First-principles data

Pd₂V (Cmcm)
functional: MACE-MPA-0 (machine-learned potential)
remark: without LO-TO splitting
maximum zone-center phonon frequency (no LO-TO splitting): 198 cm⁻¹

TiCs₂Br₅I (I4mm)
functional: LDA
remark: doubtful
CBM effective mass: 1.49 m0

NbHf₂C₃ (P3̄m1)
functional: GGA-PBEsol
lowest Γ-point phonon frequency excluding acoustic modes (imaginary reported as negative): 121.7 cm⁻¹

Au₂Ba (P6/mmm)
functional: LDA
lowest Γ-point phonon frequency excluding acoustic modes (imaginary reported as negative): 51.92 cm⁻¹